[RPBE] Ni vacancy on Si-terminated fluorite NiSi2(111), non-reconstructed surface, lowest-γ termination (remark: the same calculation in r2SCAN missed its lab check on pure metals' adatoms; which defect holds an off-stoichiometry is unsure; a lower path may exist; a lower form of the defect may exist; this ideal face wouldn't be stable in equilibrium): sum of formation and migration energies for diffusion, stoichiometric composition at 300 °C = 2.30 eV
[r2SCAN] surface vacancy V_Ti on Si/Ti-terminated TiSi2(001) (C49 phase), non-reconstructed surface (remark: this method missed its lab check on pure metals' adatoms; a lower path may exist; a lower form of the defect may exist; may not be converged with the cell's size; uses lower magnetic states in which it wasn't relaxed; this ideal face wouldn't be stable in equilibrium): ΔE_f + ΔE_m for diffusive transport along [100], stoichiometric crystal at 300 °C = 2.88 eV
[r2SCAN] Pd2Si (dipalladium silicide) (P-62m, #189), silicon-on-palladium-site plus palladium monovacancy pair (remark: this method missed its lab check on diffusion in compounds; its lowest form is 2 × Pd vacancy plus Si interstitial; a lower path may exist; may not be converged with the cell's size; the crystal distorts easily, so it may depend on the cell): activation energy for diffusion in the basal plane (formation + migration), stoichiometric crystal at 300 °C = 3.33 eV
[RPBE] IrSi (iridium monosilicide) (Pnma, #62), native Si interstitial (Si_{i}) (remark: the same calculation in r2SCAN missed its lab check on diffusion in compounds; the perfect crystal would probably distort at 0 K; the crystal distorts easily, so it may depend on the cell; may not be converged with the cell's size): activation energy Q for diffusion ∥ b, defect formation energy plus migration barrier, stoichiometric compound at 300 °C = 3.40 eV, activation energy for diffusion along c (formation + migration), stoichiometric crystal at 300 °C = 3.40 eV
[RPBE] RhSi (Pnma), Rh-Si divacancy (remark: the same calculation in r2SCAN missed its lab check on diffusion in compounds; a lower path may exist): activation energy for diffusion along c (formation + migration), stoichiometric crystal at 300 °C = 5.03 eV
[PBEsol] the Ca vacancy on Ca/Si-terminated CrB-type CaSi(001), ideal cut (remark: the same calculation in r2SCAN missed its lab check on pure metals' adatoms; its lowest form is Si vacancy plus Si on Ca's site; may not be converged with the cell's size; this ideal face wouldn't be stable in equilibrium): ΔE_f + ΔE_m for diffusive transport along [100], stoichiometric crystal at 300 °C = 2.54 eV
[r2SCAN] Rh2Si (Pnma, #62), V_Rh-V_Si divacancy (remark: this method missed its lab check on diffusion in compounds; a lower path may exist): activation energy for diffusion along c (formation + migration), stoichiometric crystal at 300 °C = 4.05 eV